Calculated properties

With r²SCAN, we obtain for a random alloy of PbZr0.5Hf0.5O3 (space group Pbam) a volume of 14.2 Å³/atom.